initially bare bixbyite Y2O3(111) surface at an adsorbed HBr coverage of 4.6 nm⁻², 1.94 nm^2 surface supercell; r2SCAN+rVV10 (remark: a rebuilt layer, which a real surface needn't reach; from a provisional projection); mean Br-Y ICOHP (added Br bonded to 3 Y) -2.07 eV; mean Br-Y bond order ICOBI (added Br bonded to 3 Y) 0.33